Calculated properties

When Ga$_{6}$P$_{2}$AsSb$_{3}$ [No. 156] is calculated with r²SCAN, the Hill-averaged shear modulus G$_{H}$ is 40.02 GPa, the Hill Young's modulus E$_{H}$ is 99.09 GPa, the stiffness matrix element C11 is 119.8 GPa, the stiffness matrix element C12 is 38.32 GPa, the stiffness matrix element C13 is 25.81 GPa and the stiffness matrix element C33 is 148.5 GPa.
We ran MACE-MPA-0 (machine-learned potential) on Cr$_{2}$CdC [No. 160] and found that its Hill-averaged shear modulus G$_{H}$ is 77.71 GPa, its Hill Young's modulus E$_{H}$ is 201.4 GPa, its stiffness matrix element C11 is 275.6 GPa, its stiffness matrix element C12 is 98.06 GPa, its stiffness matrix element C13 is 101.4 GPa and its stiffness matrix element C33 is 336.2 GPa.
When ZrTi3Co2Si2 [Pm] is calculated with PET-OMat-S (machine-learned potential), the Hill-averaged shear modulus G$_{H}$ is 62.91 GPa, the Hill Young's modulus E$_{H}$ is 165.2 GPa, the Voigt-Reuss-Hill Poisson ratio ν$_{VRH}$ is 0.313, the longitudinal wave velocity of the polycrystalline aggregate is 6.430 km/s, the transverse sound velocity v$_{t}$ of the polycrystalline aggregate is 3.357 km/s and the Θ$_{D}$ (elastic) is 451.4 K.
When CuNi$_{5}$Mn$_{2}$ [No. 139] is calculated with MACE-MPA-0 (machine-learned potential), the Hill-averaged shear modulus G$_{H}$ is 93.85 GPa, the Hill Young's modulus E$_{H}$ is 240.0 GPa, the stiffness matrix element C11 is 322.8 GPa, the stiffness matrix element C12 is 67.56 GPa, the stiffness matrix element C13 is 143.4 GPa and the stiffness matrix element C33 is 272.2 GPa.
We ran PET-OMat-S (machine-learned potential) on Mg$_{2}$Cd$_{3}$S$_{4}$Te [No. 160] and found that its Hill-averaged shear modulus G$_{H}$ is 16.13 GPa, its Hill Young's modulus E$_{H}$ is 43.49 GPa, its stiffness matrix element C11 is 74.09 GPa, its stiffness matrix element C12 is 36.03 GPa, its stiffness matrix element C13 is 31.98 GPa and its stiffness matrix element C33 is 82.63 GPa.
When TaI$_{3}$Br [No. 12] is calculated with rVV10, the Hill-averaged shear modulus G$_{H}$ is 9.96 GPa, the Hill Young's modulus E$_{H}$ is 25.63 GPa and the Voigt-Reuss-Hill Poisson ratio ν$_{VRH}$ is 0.287.
When MgGeN2 [R-3m] is calculated with SevenNet-0 (machine-learned potential), the Hill-averaged shear modulus G$_{H}$ is 94.08 GPa, the Hill Young's modulus E$_{H}$ is 241.7 GPa, the stiffness matrix element C11 is 353.2 GPa, the stiffness matrix element C12 is 136.1 GPa, the stiffness matrix element C13 is 81.57 GPa and the stiffness matrix element C33 is 379.1 GPa.
When USbSe [No. 129] is calculated with MACE-MPA-0 (machine-learned potential), the Hill-averaged shear modulus G$_{H}$ is 42.44 GPa, the Hill Young's modulus E$_{H}$ is 105.2 GPa, the stiffness matrix element C11 is 120.0 GPa, the stiffness matrix element C12 is 81.37 GPa, the stiffness matrix element C13 is 22.34 GPa and the stiffness matrix element C33 is 122.2 GPa.